First-principles data

* reaction Ru(C6H6)(chd)* → Ru(cyclo[CH2CHCHCHCHCH])(C6H6)* + H* on Ru(10-15) precovered with 5.9 CO per nm², 1.69 nm² cell, chd: 1,3-cyclohexadiene: rev-vdW-DF2 C-H distance in the transition state (breaking bond) 1.65 Å, magnitude of the transition state's imaginary frequency (rigid slab) 825 cm-1, net Bader charge on the adsorbate in the transition state -0.20 e, zero-point correction to the forward barrier -0.12 eV
* CH<sub>3</sub>* + O* -> CH<sub>2</sub>* + OH* on Rh (100): rev-vdW-DF2 C-H distance in the transition state (breaking bond) 1.38 Å, H-O distance in the transition state (forming bond) 1.23 Å, magnitude of the transition state's imaginary frequency (rigid slab) 1476 cm-1, net Bader charge on the adsorbate in the transition state -0.76 e, zero-point correction to the forward barrier -0.13 eV